Simulation summary

1. Sc7W9C16 (R-3m): r2SCAN D_calc 10.23 g/cm³, signed distance to the hull of all other phases (positive above) 35 meV/atom, cohesive energy E_c 7.33 eV atom⁻¹, N(E_F) 0.28 per eV per atom
2. LaBi7Fe6(BO3)14 (R-3): r2SCAN+U total magnetic moment per atom 0.00 μ_B/atom
3. La2Mg16Al (No. 160): r2SCAN computed band gap 0.00 eV
4. BiSbO2S (No. 12): r2SCAN enthalpy of formation -1.03 eV atom⁻¹
5. V3O (P21/m): r2SCAN maximum on-site magnetic moment 0.68 μB, magnetisation μ_0M 0.00 T, absolute value of the spin polarization at E_F 0.00 %, FM stabilisation energy against the most favourable competing order -4.6 meV per magnetic atom
6. Cd4Nb2O9 (P-3c1): r2SCAN enthalpy of formation -2.07 eV atom⁻¹
7. TiVO4 (No. 10): r2SCAN+U computed direct band gap 1.00 eV
8. CsNdTe2 (No. 166): G₀W₀@r2SCAN (remark: 4f levels left out) computed E_g^G₀W₀ 2.50 eV
9. Zr2Ni6Rh(001) slab (No. 12): r2SCAN vacuum work function 4.88 eV
10. BaCu3PaSe5 (No. 12): r2SCAN D_calc 6.34 g/cm³, signed distance to the hull of all other phases (positive above) -17 meV/atom, cohesive energy E_c 4.41 eV atom⁻¹
11. rock-salt MgS (Fm-3m): r2SCAN shallow-donor binding energy in the hydrogenic effective-mass approximation 30.3 meV, donor Bohr radius 16.5 angstrom, total (electronic + ionic) dielectric constant ε_0 for screening of a point charge 14.3
12. Be2PN3 (No. 36): r2SCAN D_calc 3.23 g/cm³, signed distance to the hull of all other phases (positive above) -164 meV/atom, cohesive energy E_c 5.39 eV atom⁻¹
13. CoAlGeO5 (P-1): r2SCAN enthalpy of formation -2.10 eV atom⁻¹
14. Ni2PtAl3(001) slab (No. 65), without spin polarization: r2SCAN surface energy σ 1.67 J/m^2
15. ScZr3C2 (P2/m): r2SCAN bulk modulus 121 GPa
16. KCdCl3 (No. 62): HSE06 with spin-orbit coupling difference between the direct and fundamental band gaps (HSE06+SOC) 0.16 eV, SOC-induced band gap narrowing (HSE06) 0.01 eV